{"formula": "Sn₂Ge₃S₇Se₃", "case": "sheet", "xc": "HSE03", "remark": "doubtful: it includes the strain energy of another functional's geometry", "energy of mixing from Sn5S7Se3 and Ge5S7Se3 as such sheets [meV/atom]": 16.41}